Computed values

* Ga2Se3S2 (Cm): PBEsol+D3 (remark: doubtful) directionally averaged hole effective mass (harmonic mean) 1.041 m_0
* Sn₂GeZnO₄ (Pm): GAM directionally averaged hole effective mass (harmonic mean) 0.527 m_0
* AlO (Imm2): TASK directionally averaged hole effective mass (harmonic mean) 1.215 m_0
* AlCuS2 (R-3m): GGA-PBEsol directionally averaged hole effective mass (harmonic mean) 0.695 m_0; vs observed: AlCuS2 (I-42d): hole mass 1.1 m_e (single crystal, heavy holes, topmost valence band V1, from exciton translation mass 1.0-1.3, exciton reflectivity analysis)
* BiInSe₃ (R3m): r²SCAN+D3(BJ) directionally averaged hole effective mass (harmonic mean) 0.531 m_0
* zinc-blende Si₀.₅Ge₀.₅, +2% strain applied along the [001] axis: LDA directionally averaged hole effective mass (harmonic mean) 0.144 m_0, strain energy 2.941 meV per atom, uniaxial tensile stress (negative in compression) 2.309 GPa
* ZnS (P3m1), (10-10) plane strained biaxially by +1%: r²SCAN directionally averaged hole effective mass (harmonic mean) 0.474 m_0, strain energy 1.492 meV per atom, mean in-plane stress σ_∥ (positive = tensile) 1.381 GPa; vs observed: unstrained ZnS (phase not stated): hole mass 0.57 m_e (average weighted mass)
* C₁₃H₁₀N₄O₅ (C2), at 1 GPa: r²SCAN+D3(BJ)-ATM (remark: doubtful) directionally averaged hole effective mass (harmonic mean) 3.020 m_0
* NaAg2AlF6 (Fm-3m), at 3 GPa: LDA directionally averaged hole effective mass (harmonic mean) 3.362 m_0
* AgAuAl₂S₄ (P222₁): GGA-PBEsol (remark: doubtful) directionally averaged hole effective mass (harmonic mean) 0.710 m_0
* In3Ga4AlP8 (Pm), +6.75% shear strain between [100] and [010]: r²SCAN directionally averaged hole effective mass (harmonic mean) 0.234 m_0, strain energy 9.978 meV per atom, shear component of the stress tensor 2.124 GPa
* KFeF6 (R-3): PBEsol+SOC (remark: doubtful) directionally averaged hole effective mass (harmonic mean) 4.847 m_0
* TiGeO₄ (I-4), (001) in-plane biaxial strain of +1.5%, no out-of-plane cell relaxation: HSE (remark: doubtful) directionally averaged hole effective mass (harmonic mean) 2.946 m_0
* MgMnSe2 (P-4m2): mTASK directionally averaged hole effective mass (harmonic mean) 0.502 m_0, maximum site-projected spin moment 4.636 μ_B
* FrK₂NbO₄ (I-42m), shear strain of +4.5% between the [110] and [001] directions: GGA-PBEsol directionally averaged hole effective mass (harmonic mean) 2.697 m_0, strain energy 1.540 meV per atom, shear component of the stress tensor 0.547 GPa
* C₈H₂Cl₄O₄ (C2/m), at 1.5 GPa: BEEF-vdW directionally averaged hole effective mass (harmonic mean) 3.977 m_0
* chalcopyrite CdSnP₂ (I-42d), shear strain of +1.8% between the [110] and [001] directions: AK13 directionally averaged hole effective mass (harmonic mean) 0.281 m_0
* Ba2BiTaO6 (C2/m), -4.5% uniaxial strain along [010], other dimensions held: GGA-PBEsol (remark: doubtful) directionally averaged hole effective mass (harmonic mean) 0.422 m_0
* Na₂PtS₂ (Immm), +1.6% strain applied along the [010] axis: WC directionally averaged hole effective mass (harmonic mean) 1.125 m_0
* ordered Sn₀.₂Ge₀.₈S₀.₆Te₀.₄ (R3m), (0001) plane strained biaxially by +1.6%: TPSS directionally averaged hole effective mass (harmonic mean) 0.389 m_0
* LuSeO₃F (P-1), (001) plane strained biaxially by -1.5%: r²SCAN directionally averaged hole effective mass (harmonic mean) 2.008 m_0, strain energy 4.035 meV per atom, mean in-plane stress σ_∥ (positive = tensile) -2.119 GPa
* Cd2TaN3 (C2/m), +1.6% uniaxial strain along [100]: r²SCAN (remark: doubtful) directionally averaged hole effective mass (harmonic mean) 0.692 m_0
* Cs2CdClI3 (Immm): HSE (remark: doubtful) directionally averaged hole effective mass (harmonic mean) 1.438 m_0
* ordered GaSe₀.₇₅S₀.₂₅ (Cm), shear strain of +0.75% between the [010] and [100] directions: SCAN directionally averaged hole effective mass (harmonic mean) 0.347 m_0